the gas-phase dissociative ionization e⁻ + GaF3(PMe3) → GaF3⁺ + PMe3 + 2 e⁻ by r²SCAN-D4//ωB97X-D3(BJ) (remark: not checked against measurements) → 0 K thermochemical threshold energy 15.25 eV
gas-phase dissociative ionization e⁻ + SnMe2F2 → SnMeF2⁺ + CH3 + 2 e⁻ by CCSD(T)//ωB97X-D3(BJ) (remark: not checked against measurements) → 0 K thermochemical threshold energy 11.34 eV
gas-phase ion-pair formation e⁻ + Hf(iPr)(OMe)3 → Hf(iPr)(OMe)2⁺ (rearranged) + OCH3⁻ + e⁻ by ωB97M-V//ωB97X-D3(BJ) (remark: not checked against measurements) → 0 K thermochemical threshold energy 9.40 eV
gas-phase dissociative electron attachment e⁻ + Ta(NtBu)H3 → TaH3⁻ + NtBu by ωB97M-V//ωB97X-D3(BJ) (remark: not checked against measurements) → 0 K thermochemical threshold energy 5.66 eV